Computed values

- Li3Al2VO6 (C2/m): DFT-HSE06 theoretical band gap 3.19 eV
- Sc6PdCu5 (Cmmm): DFT-r2SCAN volume-normalized absorption cross section of a small nanosphere in water (400–700 nm) 28 μm²/μm³, volume-normalized absorption cross section of a small nanosphere in water (700–1350 nm) 8.1 μm²/μm³